Calculated properties

| crystal | space group | system | method | remark | result |
|---|---|---|---|---|---|
| HfIrGe | P63mc, hexagonal | (10-10) surface plane, 11.0 Å film | PBEsol | doubtful: the cells may differ in a second way, such as a distortion that only some of them made, so their differences needn't come from the stated change | D(E) averaged from about 0.2 eV below to about 0.2 eV above E_F 0.637 states/eV per atom |
| Ag6ZnSn2 | Immm, orthorhombic | (110) surface plane, 5.7 Å film | r2SCAN | doubtful | D(E) averaged from about 0.2 eV below to about 0.2 eV above E_F 0.369 states/eV per atom |
| Ta3WRu2 | P4/mmm, tetragonal | - | HISS | - | D(E) averaged from about 0.2 eV below to about 0.2 eV above E_F 0.372 states/eV per atom |
| HfZr5N5 | C2/m, monoclinic | (100) surface plane, 9.6 Å film | r2SCAN | doubtful | D(E) averaged from about 0.2 eV below to about 0.2 eV above E_F 0.458 states/eV per atom |
| La3Al2Sn2 | Immm, orthorhombic | (010) surface plane, 6.8 Å film | r2SCAN | - | D(E) averaged from about 0.2 eV below to about 0.2 eV above E_F 0.925 states/eV per atom |
| ScIrBi | F-43m | (110) surface, 6.8 Å film | vdW-DF3-opt1 | - | D(E) averaged from about 0.2 eV below to about 0.2 eV above E_F 0.964 states/eV per atom |
| Ag3Te2 | P-421m, tetragonal | (001) surface plane, 20.5 Å film | PBEsol | - | D(E) averaged from about 0.2 eV below to about 0.2 eV above E_F 0.662 states/eV per atom |
| HgCd2 | I4/mmm, tetragonal | (001) surface plane, 8.7 Å film | TASK | doubtful | D(E) averaged from about 0.2 eV below to about 0.2 eV above E_F 0.273 states/eV per atom |
| PrCoGe3 | I4mm | - | r2SCAN | - | D(E) averaged from about 0.2 eV below to about 0.2 eV above E_F 0.745 states/eV per atom; spin polarization near the Fermi level 56.54 %; largest local spin magnetic moment μ_spin 1.955 Bohr magnetons |
| Ca4RhAu3 | R-3m, rhombohedral | (10-10) surface plane, 4.3 Å film | r2SCAN | doubtful | D(E) averaged from about 0.2 eV below to about 0.2 eV above E_F 0.445 states/eV per atom |
| Sc2InSe | P63/mmc, hexagonal | (11-20) surface plane, 9.1 Å film | PBEsol | - | D(E) averaged from about 0.2 eV below to about 0.2 eV above E_F 0.783 states/eV per atom |
| NiZn2Al6 | P-62m, hexagonal | (10-10) surface plane, 11.9 Å film | PBEsol | - | D(E) averaged from about 0.2 eV below to about 0.2 eV above E_F 0.346 states/eV per atom |
| Au2AgZn | P4/mmm | - | r²SCAN+D3(BJ) | - | D(E) averaged from about 0.2 eV below to about 0.2 eV above E_F 0.255 states/eV per atom; average electron speed at the Fermi level 11.11 10⁵ m/s |
| NaRuPb2O6 | P21/c, monoclinic | (001) surface plane, 12.1 Å film | HSE06 | - | D(E) averaged from about 0.2 eV below to about 0.2 eV above E_F 0.082 states/eV per atom; spin polarization near the Fermi level -7.34 %; largest local spin magnetic moment μ_spin 1.398 Bohr magnetons |
| Y7Pd2S2 | - | (010) film, about 15 Å thick (on the ordered crystal's own axes) | r2SCAN | - | D(E) averaged from about 0.2 eV below to about 0.2 eV above E_F 0.958 states/eV per atom |
| ZnSnSbBi | - | (11-20) film, about 9 Å thick (on the ordered crystal's own axes) | BEEF-vdW | - | D(E) averaged from about 0.2 eV below to about 0.2 eV above E_F 0.143 states/eV per atom |
| Nb5Al | Cmmm, orthorhombic | (010) surface plane, 20.4 Å film | BEEF-vdW | - | D(E) averaged from about 0.2 eV below to about 0.2 eV above E_F 1.034 states/eV per atom |
| TaNb4Mn5 | P4/mmm, tetragonal | (101) surface plane, 5.9 Å film | HSE06 | - | D(E) averaged from about 0.2 eV below to about 0.2 eV above E_F 0.485 states/eV per atom |
| LaRh2SbAs | P4/nmm, tetragonal | (100) surface plane, 8.8 Å film | r²SCAN+rVV10 | - | D(E) averaged from about 0.2 eV below to about 0.2 eV above E_F 0.534 states/eV per atom |
| Hf4Fe | - | (100) film, about 12 Å thick | v2-sregTM | - | D(E) averaged from about 0.2 eV below to about 0.2 eV above E_F 1.022 states/eV per atom; spin polarization near the Fermi level 4.46 %; largest local spin magnetic moment μ_spin 0.582 Bohr magnetons |
| AgCuGa4 | P4/mmm, tetragonal | (101) surface plane, 3.4 Å film | PBEsol | doubtful | D(E) averaged from about 0.2 eV below to about 0.2 eV above E_F 0.446 states/eV per atom |
| RhPt2Ga2 | P-3m1, trigonal | (10-11) surface plane, 8.8 Å film | LDA | - | D(E) averaged from about 0.2 eV below to about 0.2 eV above E_F 0.506 states/eV per atom |
| HfAg4Zn5 | P4/mmm | (110) surface, 8.7 Å film | HSE06 | doubtful | D(E) averaged from about 0.2 eV below to about 0.2 eV above E_F 0.379 states/eV per atom |
| Zr3TiAs4 | P3m1 | (11-20) surface, 3.7 Å film | PBEsol | - | D(E) averaged from about 0.2 eV below to about 0.2 eV above E_F 0.547 states/eV per atom |